DFT results

At the DFT (r2SCAN) level, HfTa2ReOsB2 (space group Amm2) shows a G of 186 GPa and a Young's modulus E of 458 GPa. At the DFT-PBEsol level, YMg5Rh (space group Cmcm) shows a G of 27 GPa and a Young's modulus E of 69 GPa. According to DFT (r2SCAN), OsS2 (space group Pnnm) has a G of 132 GPa and a Young's modulus E of 319 GPa. According to r2SCAN+U, Ni3O4 (space group No. 65) has a G of 89 GPa and a Young's modulus E of 226 GPa. At the DFT (r2SCAN) level, YNiBi (space group No. 186) shows a G of 53 GPa and a Young's modulus E of 132 GPa. According to DFT (r2SCAN), InAlO3 (space group No. 12) has a G of 73 GPa and a Young's modulus E of 190 GPa. According to DFT (r2SCAN), CaDy3Ni6P6O2 (space group No. 99) has a G of 57 GPa and a Young's modulus E of 148 GPa. At the r2SCAN+D4 level, IrTe (space group No. 166) shows a G of 30 GPa and a Young's modulus E of 78 GPa. According to DFT (r2SCAN), Ba2Ni2Ag (space group No. 164) has a G of 9 GPa and a Young's modulus E of 23 GPa. According to r2SCAN+rVV10, Mg3Te2I2 (space group No. 164) has a G of 15 GPa and a Young's modulus E of 38 GPa. According to r2SCAN+rVV10, SnNbO4 (space group Cm) has a G of 62 GPa and a Young's modulus E of 164 GPa. According to r2SCAN+rVV10, SrHgO2 (space group No. 166) has a G of 11 GPa and a Young's modulus E of 32 GPa. According to DFT (r2SCAN), ordered K0.5Na0.5Sn0.5Si1.5As3 (space group No. 2) has a G of 18 GPa and a Young's modulus E of 45 GPa. At the DFT (r2SCAN) level, CsPtIrTe3 (space group No. 12) shows a G of 14 GPa and a Young's modulus E of 39 GPa. At the DFT (r2SCAN) level, MgInSe2 (space group No. 123) shows a G of 28 GPa and a Young's modulus E of 73 GPa. According to DFT (r2SCAN), Li2CuVS4 (space group No. 121) has a G of 15 GPa and a Young's modulus E of 40 GPa.